First-principles data

[r²SCAN] Fe12Tc (space group R-3), (11-20) facet: γ_surf = 2.61 J/m2
[r²SCAN] NbZrGe (space group Pnma), (210) facet: γ_surf = 1.97 J/m2
[r2SCAN+rVV10] Ti2ZrO (space group Cmmm), (010) facet: γ_surf = 2.60 J/m2
[r²SCAN] Co7Fe3 (space group C2/m), (310) facet: γ_surf = 2.69 J/m2